First-principles data

Crystal  Functional  Remark  Surface-diffusion hop rate per path, second-lowest-barrier direction, 25 °C [s⁻¹]  Surface-diffusion hop rate per path, second-lowest-barrier direction, 100 °C [s⁻¹]  Surface-diffusion hop rate per path, second-lowest-barrier direction, 250 °C [s⁻¹]  Surface-diffusion hop rate per path, second-lowest-barrier direction, 400 °C [s⁻¹]
a single Pt adatom on Cu(110)  transition-state theory on RPBE with r²SCAN+rVV10's prefactor  the same calculation in r2SCAN+rVV10 missed its lab check on barriers  1.1e-17  8.6e-12  4.4e-05  0.23